Computed values

| crystal | system | functional | remark | enthalpy at 298 K relative to the separated reactants [kJ/mol] |
|---|---|---|---|---|
| intermediate of the gas-phase ligand exchange Rh(CH2CHCHCH2)Cp + Al(CH3)3 → Rh(CH2CHCHCH2)(CH3) + Al(CH3)2Cp | singlet, with both the old and the new bonds | ωB97M-V//ωB97X-D3(BJ) | not checked against measurements | 30.2 |
| intermediate of the gas-phase reaction Ru(C2H5)Cp(CO)2 + B(OH)(OSiH3)2 → Ru(OB(OSiH3)2)Cp(CO)2 + C2H6 | singlet, whose only reacting bonds are the old Ru-C and the new H-C; second reactant: a molecular model of boron's hydroxyl; surface modeled: silica | r2SCAN-D4//ωB97X-D3(BJ) | not checked against measurements | 152.6 |
| an intermediate of the gas-phase ligand exchange Al(CH3CH(CH3)O)(CH3)2 + BH3 → AlH(CH3)2 + BH2OCH(CH3)2 | singlet, with both the old and the new bonds | ωB97M-V//ωB97X-D3(BJ) | not checked against measurements | -152.2 |
| intermediate in the oxidative addition reaction Co(CO)2(NO) + Si2H6 → Co(SiH3)2(CO)2(NO) in the gas phase | singlet, with both the old and the new bonds | ωB97M-V//ωB97X-D3(BJ) | not checked against measurements; spin-contaminated | -48.5 |